With r²SCAN+rVV10, we obtain for orthorhombic Bi8InSr4 (space group Pmm2) a DOS at EF with SOC of 0.38 per eV per atom.
Calculations on cubic Hf6PtSn (space group Pm-3) with r2SCAN meta-GGA yield a DOS at EF with SOC of 1.00 per eV per atom.